First-principles data

When antisite Al on the Pt sublattice in PtAl2 (platinum dialuminide) (space group Fm-3m) is calculated with RPBE + dilute-defect thermodynamics with r2SCAN vibrations (remark: not checked against measurements), the lg cd at thermal equilibrium, 400 °C, stoichiometric material, cd per lattice site is -9.6, the base-10 logarithm of the equilibrium number of defects per lattice site at 400 °C in off-stoichiometric material with 0.2 at.% excess aluminum is -2.9 and the base-10 logarithm of the equilibrium number of defects per lattice site at 400 °C in off-stoichiometric material with 0.2 at.% excess platinum is -13.6.
We ran RPBE + dilute-defect thermodynamics with r2SCAN vibrations on a vacancy on the Hf sublattice in HfSi2 (hafnium disilicide) (space group Cmcm) (remark: the same calculation in r2SCAN missed its lab check on diffusion in compounds) and found that its lg cd at thermal equilibrium, 400 °C, stoichiometric material, cd per lattice site is -5.0, its base-10 logarithm of the equilibrium number of defects per lattice site at 400 °C in off-stoichiometric material with 0.2 at.% excess hafnium is -10.1 and its base-10 logarithm of the equilibrium number of defects per lattice site at 400 °C in off-stoichiometric material with 0.2 at.% excess silicon is -2.5.
We ran RPBE + dilute-defect thermodynamics with r2SCAN vibrations on a Pd self-interstitial in Pd2Si (palladium silicide) (space group P-62m) (most stable open-site configuration found, dumbbells excluded) (remark: not checked against measurements; the vibrations may not be converged with the k-points; the crystal distorts easily, so it may depend on the cell; may be far off, as the crystal is nearly unstable) and found that its lg cd at thermal equilibrium, 400 °C, stoichiometric material, cd per lattice site is -7.8, its base-10 logarithm of the equilibrium number of defects per lattice site at 400 °C in off-stoichiometric material with 0.2 at.% excess palladium is -5.2 and its base-10 logarithm of the equilibrium number of defects per lattice site at 400 °C in off-stoichiometric material with 0.2 at.% excess silicon is -10.8.
When Sc vacancy in ScSi (space group Cmcm) is calculated with PBEsol + dilute-defect thermodynamics with r2SCAN vibrations (remark: the same calculation in r2SCAN missed its lab check on diffusion in compounds), the lg cd at thermal equilibrium, 400 °C, stoichiometric material, cd per lattice site is -16.3, the base-10 logarithm of the equilibrium number of defects per lattice site at 400 °C in off-stoichiometric material with 0.2 at.% excess scandium is -29.7 and the base-10 logarithm of the equilibrium number of defects per lattice site at 400 °C in off-stoichiometric material with 0.2 at.% excess silicon is -8.8.
When a Sc self-interstitial in Al3Sc (scandium trialuminide) (space group Pm-3m) (most stable open-site configuration found, dumbbells excluded) is calculated with RPBE + dilute-defect thermodynamics with r2SCAN vibrations (remark: not checked against measurements), the lg cd at thermal equilibrium, 400 °C, stoichiometric material, cd per lattice site is -26.5, the base-10 logarithm of the equilibrium number of defects per lattice site at 400 °C in off-stoichiometric material with 0.2 at.% excess aluminum is -32.2 and the base-10 logarithm of the equilibrium number of defects per lattice site at 400 °C in off-stoichiometric material with 0.2 at.% excess scandium is -21.0.
When Si on Hf's site in HfSi (space group Pnma) (lowest such form found) is calculated with PBEsol + dilute-defect thermodynamics with r2SCAN vibrations (remark: not checked against measurements), the lg cd at thermal equilibrium, 400 °C, stoichiometric material, cd per lattice site is -20.5, the base-10 logarithm of the equilibrium number of defects per lattice site at 400 °C in off-stoichiometric material with 0.2 at.% excess hafnium is -49.8 and the base-10 logarithm of the equilibrium number of defects per lattice site at 400 °C in off-stoichiometric material with 0.2 at.% excess silicon is -2.7.
When an Al self-interstitial in Re2Al (space group I4/mmm) (Al-Re dumbbell on the Re site, approximately along ⟨01-1⟩) is calculated with RPBE + dilute-defect thermodynamics with r2SCAN vibrations (remark: not checked against measurements), the lg cd at thermal equilibrium, 400 °C, stoichiometric material, cd per lattice site is -50.3, the base-10 logarithm of the equilibrium number of defects per lattice site at 400 °C in off-stoichiometric material with 0.2 at.% excess aluminum is -45.8 and the base-10 logarithm of the equilibrium number of defects per lattice site at 400 °C in off-stoichiometric material with 0.2 at.% excess rhenium is -54.9.
We ran PBEsol + dilute-defect thermodynamics with r2SCAN vibrations on antisite Cu on the Al sublattice in CuAl (space group C2/m) (2-fold Wyckoff position with site symmetry 2/m, cell angle β = 125°) (remark: not checked against measurements) and found that its lg cd at thermal equilibrium, 400 °C, stoichiometric material, cd per lattice site is -3.7, its base-10 logarithm of the equilibrium number of defects per lattice site at 400 °C in off-stoichiometric material with 0.2 at.% excess aluminum is -4.9 and its base-10 logarithm of the equilibrium number of defects per lattice site at 400 °C in off-stoichiometric material with 0.2 at.% excess copper is -2.7.
When interstitial Ru in Ru2Al3 (space group I4/mmm) (in an open site, not as a dumbbell, lowest such form found) is calculated with PBEsol + dilute-defect thermodynamics with r2SCAN vibrations (remark: not checked against measurements; uses lower magnetic states in which it wasn't relaxed), the lg cd at thermal equilibrium, 400 °C, stoichiometric material, cd per lattice site is -42.7, the base-10 logarithm of the equilibrium number of defects per lattice site at 400 °C in off-stoichiometric material with 0.2 at.% excess aluminum is -49.6 and the base-10 logarithm of the equilibrium number of defects per lattice site at 400 °C in off-stoichiometric material with 0.2 at.% excess ruthenium is -35.9.
We ran r2SCAN + dilute-defect thermodynamics with r2SCAN vibrations on a vacancy on the Si sublattice in Ti5Si3 (pentatitanium trisilicide) (space group P6_3/mcm) (remark: this method missed its lab check on diffusion in compounds; uses lower magnetic states in which it wasn't relaxed) and found that its lg cd at thermal equilibrium, 400 °C, stoichiometric material, cd per lattice site is -15.8, its base-10 logarithm of the equilibrium number of defects per lattice site at 400 °C in off-stoichiometric material with 0.2 at.% excess silicon is -25.1 and its base-10 logarithm of the equilibrium number of defects per lattice site at 400 °C in off-stoichiometric material with 0.2 at.% excess titanium is -10.1.
We ran RPBE + dilute-defect thermodynamics with r2SCAN vibrations on a vacancy on the Al sublattice in Al3Hf (space group I4/mmm) (site with mult. 2, site symm. 4/mmm, Al3Ti-type (D0_22) structure) (remark: the same calculation in r2SCAN missed its lab check on diffusion in compounds) and found that its lg cd at thermal equilibrium, 400 °C, stoichiometric material, cd per lattice site is -14.5, its base-10 logarithm of the equilibrium number of defects per lattice site at 400 °C in off-stoichiometric material with 0.2 at.% excess aluminum is -17.0 and its base-10 logarithm of the equilibrium number of defects per lattice site at 400 °C in off-stoichiometric material with 0.2 at.% excess hafnium is -13.1.
We ran PBEsol + dilute-defect thermodynamics with r2SCAN vibrations on a vacancy on the Al sublattice in Cu3Al (space group Pmmn) (with lattice parameters ordered a < b) (remark: the same calculation in r2SCAN missed its lab check on diffusion in compounds) and found that its lg cd at thermal equilibrium, 400 °C, stoichiometric material, cd per lattice site is -12.1, its base-10 logarithm of the equilibrium number of defects per lattice site at 400 °C in off-stoichiometric material with 0.2 at.% excess aluminum is -12.5 and its base-10 logarithm of the equilibrium number of defects per lattice site at 400 °C in off-stoichiometric material with 0.2 at.% excess copper is -11.7.
We ran r2SCAN + dilute-defect thermodynamics with r2SCAN vibrations on Mo on Al's site paired with interstitial Al in Al5Mo (space group R-3c) (lowest such form found) (remark: not checked against measurements) and found that its lg cd at thermal equilibrium, 400 °C, stoichiometric material, cd per lattice site is -43.6, its base-10 logarithm of the equilibrium number of defects per lattice site at 400 °C in off-stoichiometric material with 0.2 at.% excess aluminum is -47.4 and its base-10 logarithm of the equilibrium number of defects per lattice site at 400 °C in off-stoichiometric material with 0.2 at.% excess molybdenum is -32.4.
When a Co self-interstitial in CoSi2 (cobalt disilicide) (space group Fm-3m) (most stable open-site configuration found, dumbbells excluded) is calculated with RPBE + dilute-defect thermodynamics with r2SCAN vibrations (remark: not checked against measurements; the vibrations may not be converged with the k-points), the lg cd at thermal equilibrium, 400 °C, stoichiometric material, cd per lattice site is -6.3, the base-10 logarithm of the equilibrium number of defects per lattice site at 400 °C in off-stoichiometric material with 0.2 at.% excess cobalt is -2.5 and the base-10 logarithm of the equilibrium number of defects per lattice site at 400 °C in off-stoichiometric material with 0.2 at.% excess silicon is -8.9.
When a vacancy on the Si sublattice in RhSi (rhodium silicide) (space group Pnma) is calculated with PBEsol + dilute-defect thermodynamics with r2SCAN vibrations (remark: the same calculation in r2SCAN missed its lab check on diffusion in compounds), the lg cd at thermal equilibrium, 400 °C, stoichiometric material, cd per lattice site is -16.0, the base-10 logarithm of the equilibrium number of defects per lattice site at 400 °C in off-stoichiometric material with 0.2 at.% excess rhodium is -7.0 and the base-10 logarithm of the equilibrium number of defects per lattice site at 400 °C in off-stoichiometric material with 0.2 at.% excess silicon is -25.0.
We ran RPBE + dilute-defect thermodynamics with r2SCAN vibrations on Ti_Al–Al_i complex in Al3Ti (titanium trialuminide) (space group I4/mmm) (lowest-energy structure identified, Al3Ti-type (D0_22) host) (remark: not checked against measurements) and found that its lg cd at thermal equilibrium, 400 °C, stoichiometric material, cd per lattice site is -25.4, its base-10 logarithm of the equilibrium number of defects per lattice site at 400 °C in off-stoichiometric material with 0.2 at.% excess aluminum is -30.1 and its base-10 logarithm of the equilibrium number of defects per lattice site at 400 °C in off-stoichiometric material with 0.2 at.% excess titanium is -20.8.
When a vacancy on the Si sublattice in ZrSi2 (zirconium disilicide) (space group Cmcm) (Wyckoff site with 4 equivalent positions per conventional cell, point symmetry m2m, lowest such form identified) is calculated with RPBE + dilute-defect thermodynamics with r2SCAN vibrations (remark: the same calculation in r2SCAN missed its lab check on diffusion in compounds), the lg cd at thermal equilibrium, 400 °C, stoichiometric material, cd per lattice site is -7.4, the base-10 logarithm of the equilibrium number of defects per lattice site at 400 °C in off-stoichiometric material with 0.2 at.% excess silicon is -9.9 and the base-10 logarithm of the equilibrium number of defects per lattice site at 400 °C in off-stoichiometric material with 0.2 at.% excess zirconium is -2.2.
We ran r2SCAN + dilute-defect thermodynamics with r2SCAN vibrations on a vacancy on the Nb sublattice in Al3Nb (niobium trialuminide) (space group I4/mmm) (Al3Ti-type structure) (remark: this method missed its lab check on diffusion in compounds) and found that its lg cd at thermal equilibrium, 400 °C, stoichiometric material, cd per lattice site is -13.4, its base-10 logarithm of the equilibrium number of defects per lattice site at 400 °C in off-stoichiometric material with 0.2 at.% excess aluminum is -2.6 and its base-10 logarithm of the equilibrium number of defects per lattice site at 400 °C in off-stoichiometric material with 0.2 at.% excess niobium is -21.5.
When a vacancy on the Al sublattice in RhAl (rhodium aluminide) (space group Pm-3m) is calculated with PBEsol + dilute-defect thermodynamics with r2SCAN vibrations (remark: the same calculation in r2SCAN missed its lab check on diffusion in compounds), the lg cd at thermal equilibrium, 400 °C, stoichiometric material, cd per lattice site is -8.4, the base-10 logarithm of the equilibrium number of defects per lattice site at 400 °C in off-stoichiometric material with 0.2 at.% excess aluminum is -14.4 and the base-10 logarithm of the equilibrium number of defects per lattice site at 400 °C in off-stoichiometric material with 0.2 at.% excess rhodium is -2.5.
When antisite Os on the Al sublattice in Os2Al3 (space group I4/mmm) (Wyckoff multiplicity 2, site symmetry 4/mmm) is calculated with r2SCAN + dilute-defect thermodynamics with r2SCAN vibrations (remark: not checked against measurements; uses lower magnetic states in which it wasn't relaxed), the lg cd at thermal equilibrium, 400 °C, stoichiometric material, cd per lattice site is -10.9, the base-10 logarithm of the equilibrium number of defects per lattice site at 400 °C in off-stoichiometric material with 0.2 at.% excess aluminum is -19.0 and the base-10 logarithm of the equilibrium number of defects per lattice site at 400 °C in off-stoichiometric material with 0.2 at.% excess osmium is -2.7.
When Si_Ni–Ni_i complex in NiSi2 (nickel disilicide) (space group Fm-3m) (lowest-energy configuration found) is calculated with PBEsol + dilute-defect thermodynamics with r2SCAN vibrations (remark: not checked against measurements; which defect holds an off-stoichiometry is unsure), the lg cd at thermal equilibrium, 400 °C, stoichiometric material, cd per lattice site is -20.5, the base-10 logarithm of the equilibrium number of defects per lattice site at 400 °C in off-stoichiometric material with 0.2 at.% excess nickel is -21.5 and the base-10 logarithm of the equilibrium number of defects per lattice site at 400 °C in off-stoichiometric material with 0.2 at.% excess silicon is -18.9.
We ran RPBE + dilute-defect thermodynamics with r2SCAN vibrations on antisite Zr on the Si sublattice in Zr2Si (dizirconium silicide) (space group I4/mcm) (remark: not checked against measurements) and found that its lg cd at thermal equilibrium, 400 °C, stoichiometric material, cd per lattice site is -21.4, its base-10 logarithm of the equilibrium number of defects per lattice site at 400 °C in off-stoichiometric material with 0.2 at.% excess silicon is -35.3 and its base-10 logarithm of the equilibrium number of defects per lattice site at 400 °C in off-stoichiometric material with 0.2 at.% excess zirconium is -2.7.
We ran PBEsol + dilute-defect thermodynamics with r2SCAN vibrations on an Al self-interstitial in IrAl (space group Pm-3m) (Al-Al dumbbell on the Al site, approximately along ⟨01-1⟩) (remark: not checked against measurements; pairs of vacancies form at almost no cost in this crystal) and found that its lg cd at thermal equilibrium, 400 °C, stoichiometric material, cd per lattice site is -59.9, its base-10 logarithm of the equilibrium number of defects per lattice site at 400 °C in off-stoichiometric material with 0.2 at.% excess aluminum is -59.2 and its base-10 logarithm of the equilibrium number of defects per lattice site at 400 °C in off-stoichiometric material with 0.2 at.% excess iridium is -60.6.
We ran PBEsol + dilute-defect thermodynamics with r2SCAN vibrations on a Nb self-interstitial in NbSi2 (niobium disilicide) (space group P6_222) (Nb-Si dumbbell on the Si site, approximately along ⟨2-12⟩) (remark: not checked against measurements) and found that its lg cd at thermal equilibrium, 400 °C, stoichiometric material, cd per lattice site is -41.1, its base-10 logarithm of the equilibrium number of defects per lattice site at 400 °C in off-stoichiometric material with 0.2 at.% excess niobium is -27.4 and its base-10 logarithm of the equilibrium number of defects per lattice site at 400 °C in off-stoichiometric material with 0.2 at.% excess silicon is -54.3.